Simulation summary

r2SCAN meta-GGA run on Au7In3 (space group P-3c1) finished: formation enthalpy = -0.17 eV atom⁻¹
r2SCAN meta-GGA run on MgIrZn (space group Imma) finished: formation enthalpy = -0.38 eV atom⁻¹
r2SCAN meta-GGA run on Cs3Ca2PuO6 (space group C2/m) finished: formation enthalpy = -2.54 eV atom⁻¹
r2SCAN meta-GGA run on Sr2Mg12In7 (space group P-3) finished: formation enthalpy = -0.21 eV atom⁻¹
r2SCAN meta-GGA run on SrMgPtGe2 (space group I-4m2) finished: formation enthalpy = -0.70 eV atom⁻¹
r2SCAN meta-GGA run on Pr5Mg41 (space group I4/m) finished: formation enthalpy = -0.08 eV atom⁻¹
r2SCAN meta-GGA run on YScNi10 (space group Pmmm) finished: formation enthalpy = -0.28 eV atom⁻¹
r2SCAN+rVV10 run on TaSeBr (space group C2/m) finished: formation enthalpy = -0.95 eV atom⁻¹
r2SCAN meta-GGA run on MgPd5In4 (space group P4/mmm) finished: formation enthalpy = -0.60 eV atom⁻¹
r2SCAN+rVV10 run on Rb2KInSb2 (space group Ibam) finished: formation enthalpy = -0.58 eV atom⁻¹
r2SCAN+rVV10 run on NaLiGeSe3 (space group Cmcm) finished: formation enthalpy = -0.84 eV atom⁻¹
r2SCAN+U+rVV10 run on tungsten(V) oxytrichloride (WOCl3) (space group P42/mnm) finished: formation enthalpy = -1.34 eV atom⁻¹; vs measured: WOCl3 (phase not stated): formation enthalpy = -694.1 kJ/mol (single crystal)
r2SCAN meta-GGA run on HfTa3Si2 (space group Fmm2) finished: formation enthalpy = -0.64 eV atom⁻¹
r2SCAN meta-GGA run on AuIn3Sn (space group C2/m) finished: formation enthalpy = -0.06 eV atom⁻¹
r2SCAN meta-GGA run on Ca4Mg2Zn3 (space group C2/m) finished: formation enthalpy = -0.11 eV atom⁻¹
r2SCAN meta-GGA run on Sc2CoNi3Si4 (space group P-4m2) finished: formation enthalpy = -0.78 eV atom⁻¹
r2SCAN meta-GGA run on Sr3In2Ga3 (space group Cmcm) finished: formation enthalpy = -0.55 eV atom⁻¹
r2SCAN meta-GGA run on Ag5Sb (space group C2/m) finished: formation enthalpy = 0.06 eV atom⁻¹
r2SCAN meta-GGA run on Cs2Mo3O9(SeO3) (space group P63) finished: formation enthalpy = -2.00 eV atom⁻¹
r2SCAN meta-GGA run on BaCa3Zn3 (space group R-3m) finished: formation enthalpy = -0.14 eV atom⁻¹
r2SCAN+rVV10 run on C13H15ClN2O4 (space group P-1) finished: formation enthalpy = -0.24 eV atom⁻¹
r2SCAN+rVV10 run on RbVS3 (space group Cmc21) finished: formation enthalpy = -1.14 eV atom⁻¹
r2SCAN meta-GGA run on Ba2Zn3Ga5 (space group P-4m2) finished: formation enthalpy = -0.40 eV atom⁻¹
r2SCAN+rVV10 run on Rb2ZnP2Se6 (space group P-1) finished: formation enthalpy = -0.76 eV atom⁻¹